Calculated properties

## CaGa2P2 (P63/mmc), +2.4% biaxial strain in the (0001) plane
revPBE results
volume per atom: 23.0 A^3/atom

## rhombohedral CGePb2 (R3m, no. 160)
WC results
volume per atom: 25.6 A^3/atom

## tetragonal CdPbS2 (P4/mmm, no. 123), 2 GPa
GGA-PBE results
volume per atom: 23.3 A^3/atom

## Y2ZnO4 (R3m), -4.5% biaxial strain in the (11-20) plane
GGA-PBE results
volume per atom: 14.2 A^3/atom

## orthorhombic As2Ga3P (Imm2, no. 44), -2.25% uniaxial strain parallel to [001]
r2SCAN meta-GGA results
volume per atom: 21.7 A^3/atom

## Cd4SSeTe2 (P2/m)
GGA-PBE results
volume per atom: 25.4 A^3/atom

## PtPdFe2 (C2/m)
SevenNet-0 (machine-learned potential) results
volume per atom: 13.9 A^3/atom

## orthorhombic BaO6SrTi2 (Pmm2, no. 25)
GGA-PBEsol results
remark: doubtful: the cell's symmetry or starting geometry may have kept it from a lower structure
volume per atom: 12.3 A^3/atom